DFT results

Within DFT (r2SCAN), BaSi₇P₁₀ [No. 1] is found to have a c_v at 298 K of 0.571 J g⁻¹ K⁻¹.
Within DFT (r2SCAN), Na₂CoS₂ [No. 72] is found to have a c_v at 298 K of 0.687 J g⁻¹ K⁻¹.
CsKCa₂Sb₂ [No. 99] was studied in r2SCAN+rVV10, where its c_v at 298 K equals 0.294 J g⁻¹ K⁻¹.
Within DFT (r2SCAN), scandium fluoride [No. 191] is found to have a c_v at 298 K of 0.818 J g⁻¹ K⁻¹.
Within DFT (r2SCAN), Sr₂AuF₆ [No. 64] is found to have a c_v at 298 K of 0.416 J g⁻¹ K⁻¹.
Within DFT (r2SCAN), SrAg₂SiS₄ [No. 23] is found to have a c_v at 298 K of 0.391 J g⁻¹ K⁻¹.
Within r2SCAN+U, CrSbO5 [C2/c] is found to have a c_v at 298 K of 0.493 J g⁻¹ K⁻¹.
Within DFT (r2SCAN), CaTe3O8 [C2/c] is found to have a c_v at 298 K of 0.414 J g⁻¹ K⁻¹.
FePdPt2O6 [Cmmm] was studied in r2SCAN+U, where its c_v at 298 K equals 0.280 J g⁻¹ K⁻¹.
Within r2SCAN+rVV10, InAlAs₂ [No. 160] is found to have a c_v at 298 K of 0.314 J g⁻¹ K⁻¹.
Within r2SCAN+rVV10, Ba₂ZnS₃ [No. 62] is found to have a c_v at 298 K of 0.324 J g⁻¹ K⁻¹.
Zn₂SnSiP₄ [No. 82] was studied in DFT (r2SCAN), where its c_v at 298 K equals 0.430 J g⁻¹ K⁻¹.
Within DFT (r2SCAN), Pr₂Cu₂O₅ [No. 55] is found to have a c_v at 298 K of 0.382 J g⁻¹ K⁻¹.
Within DFT (r2SCAN), InGa₃N₄ [No. 8] is found to have a c_v at 298 K of 0.381 J g⁻¹ K⁻¹.
hydrogen hexatitanate [No. 12] was studied in DFT (r2SCAN), where its c_v at 298 K equals 0.731 J g⁻¹ K⁻¹.
BaSbO(BO₃) [No. 62] was studied in DFT (r2SCAN), where its c_v at 298 K equals 0.376 J g⁻¹ K⁻¹.